FeRh2Ag in P4/mmm | SevenNet-0 (machine-learned potential) (remark: not the ground state; doubtful: it relaxed to a cell whose proportions differ from the given one's by over 8%) | cell volume per atom 15.1 Å³/atom